Computed values

tellurium trioxide (TeO3) (Im-3) by r²SCAN -> bulk modulus B0 132 GPa
Gd2Ni2O5 (R32) by PET-OMat, harmonic, on a structure that the potential relaxed and DFT didn't -> lowest zone-center optical phonon frequency (MLIP, imaginary shown as negative) 30 cm⁻¹, maximum phonon frequency at Γ from a machine-learned interatomic potential (no NAC) 567 cm⁻¹, minimum phonon frequency over cell-doubling q-points with a machine-learned interatomic potential (negative values denote imaginary frequencies) 15 cm⁻¹, frequency of the most unstable phonon mode with a machine-learned interatomic potential (negative, or 0 if all modes are stable) 0 cm⁻¹, highest phonon wavenumber calculated with a machine-learning force field 572 cm⁻¹, ⟨ωph⟩ (ML potential) 282 cm⁻¹
CrNb2O6 (P42/mnm) by r2SCANh -> theoretical energy gap 0.84 eV
Cu2MgGeSe4 (Pc), light: sun, lifetime: 1, gap: HSE06, bands: semilocal by HSE06, with r2SCAN's spin-orbit correction -> theoretical absorber band gap in the cell 1.32 eV
In3As5F12 (P63mc) by HSE -> theoretical energy gap 2.29 eV
MoRh7 (P-6m2) by r²SCAN -> magnetization M 0.00 μ_B/atom
BaAlRhO4 (P21/m) by r²SCAN -> heat of formation -2.40 eV per atom
Cu3PdO4 (Fmmm) by r2SCAN+U -> bulk modulus B0 168 GPa
Li2CdGe (Fm-3m) by r2SCAN+D4 -> modulus of elasticity in shear 18 GPa, tensile modulus 48 GPa
Lu4Cu4Mn3FeSc4O20 (Pm) by r2SCAN+U -> maximum local magnetic moment 3.84 μB, μ_0M_s 0.00 T, E(lowest non-FM order) − E(FM) -107 meV per magnetic atom
AsS2 (P21) by G0W0 with spin-orbit coupling -> theoretical energy gap 2.36 eV
PON (I212121) by diffusion Monte Carlo on cohesion (with LDA's fixed nodes, against r2SCAN) -> DMC correction to the cohesive energy -0.01 eV per atom
perovskite strontium ferrate(IV), double counting: following, bands: r2scan, kelvin: 600 by r2SCAN+DMFT at 600 K -> spectral weight on magnetic ions normalised to the total at the poorer edge of the DMFT energy gap, assigned 0 if there is no gap or a broad band sets it 0.00 %
Ba2NiAlN3 (P21/c) by r2SCAN+rVV10 -> magnetization M 0.00 μ_B/atom
Mg6As (P-3) by r²SCAN -> density ρ 2.25 g/cm³, energy relative to the most stable decomposition products 92 meV atom⁻¹, cohesive energy of the solid 2.07 eV per atom, DOS at EF 0.33 per eV per atom
Cs7Sn7SbSe12 (R3), (21-31)-oriented surface by r2SCAN+rVV10 (remark: perhaps lowered by a distortion) -> surface energy 0.21 J/m2
MnRuO3(SO4) (P-1) by r2SCAN+U+rVV10 -> heat of formation -1.44 eV per atom
Ga2N (R-3m) by r²SCAN -> magnetization M 0.00 μ_B/atom
HfSi2N4 (C2/c) by r²SCAN -> V/N 11.3 Å³/atom
Fe11O16 (P63mc) by r2SCAN+U (remark: not an altermagnet) -> transport spin polarization for the optimal current direction 0.00 %, maximal altermagnetic spin-splitting energy 0.00 eV, average altermagnetic (AM) splitting of opposite-spin bands 0.000 eV
CrIr2O7 (P-1) by r2SCAN+rVV10 -> density ρ 8.96 g/cm³, energy relative to the most stable decomposition products 64 meV atom⁻¹, cohesive energy of the solid 5.11 eV per atom, DOS at EF 0.38 per eV per atom
NiCo2SnO6 (Pc) by r2SCAN+U+rVV10 -> heat of formation -1.33 eV per atom
Mo6Co5Si7 (Ama2) by r²SCAN -> V/N 12.1 Å³/atom
AgGaNb2S5 (Pmn21) by r2SCAN+rVV10 -> density ρ 5.11 g/cm³, energy relative to the most stable decomposition products 38 meV atom⁻¹, cohesive energy of the solid 4.90 eV per atom, DOS at EF 0.05 per eV per atom
SmRu2B2 (Fddd), (111)-oriented surface by r²SCAN -> workfunction 3.23 eV
ZnBe4Te5 (P21) by r2SCAN+rVV10 -> magnetization M 0.00 μ_B/atom
MgRu2Se5 (Pmn21) by r2SCAN+rVV10 -> magnetization M 0.00 μ_B/atom
Li3Mn(CO3)3 (Ama2) by r2SCAN+U -> theoretical direct gap Eg^dir 1.52 eV
BaB5O7N (P21) by an optimally tuned hybrid with spin-orbit coupling -> theoretical energy gap 10.01 eV
MnCo3 (Fm-3m) by r²SCAN -> density ρ 8.36 g/cm³, cohesive energy of the solid 4.45 eV per atom, DOS at EF 0.652 per eV per atom
Cs4LiInSn3 (P-1) by r²SCAN -> heat of formation -0.38 eV per atom
MgHfAl (P4/mmm) by r²SCAN -> heat of formation -0.11 eV per atom